DFT results

HSE06 + SOC gives antimony replacing silicon at site 2 (surrounded by 2 Mo and 3 Si) in atomic plane 1 of sample 1 of an amorphous Mo0.33Si0.67 contact on silicon an impurity segregation energy from the bulk of -0.7 eV and a Φ_Bn shift of 0.009 eV. HSE06 + SOC predicts that the antimony dopant replacing silicon at site 1 of atomic plane 4 (coordinated by 4 Si) at the interface between silicon and amorphous Ti0.50Si0.50, sample 14 has an impurity segregation energy from the bulk of -0.42 eV and a Φ_Bn shift of -0.512 eV.